At the HSE06 on r2SCAN geometries level, an O atom (neighbours Ga at 1.81 Å (which has 3 O), Zn at 1.96 Å (4 O), In at 2.19 Å (6 O); 3.05 Å from the defect) at an O vacancy (charge +1; the missing O was bonded to 2 Ga and 1 Zn; nearest metals Ga at 1.8 Å, Zn at 2.0 Å, Ga at 2.6 Å, Ga at 3.0 Å and Zn at 3.5 Å) in InGaZnO4 (amorphous, quench rate = 3 K/ps) (remark: a learned potential made the glass; this form is never the stable one in HSE06) shows a l = 0 component of the spin population in the atom's PAW augmentation sphere of 0.007 electrons and a p-projected spin density integrated over the atomic PAW sphere of 0.064 electrons.